## α-cristobalite SiO2(101) with 4.9 single silanols per nm², reaction O-Sn(iPr)(NMe2)2* + H2O → O-Sn(iPr)(NMe2)(OH)* + HNMe2 (co-reactant's ligand exchange; following O-H* + Sn(iPr)(NMe2)3 → O-Sn(iPr)(NMe2)2* + HNMe2; the grafted Sn is bonded to one O of the surface), 1.63 nm² cell
HSE06-D3(BJ)//r2SCAN+rVV10 with a CCSD(T) cluster correction results
remark: r2SCAN+rVV10 missed its lab check on barriers
activation energy Ea measured from the adsorbed state: 0.28 eV
TS energy relative to isolated reactants: -0.38 eV
reverse energy barrier from the product state before desorption: 0.28 eV
overall barrier for reaction and desorption, taken as the largest uphill energy difference from any earlier to any later state: 0.60 eV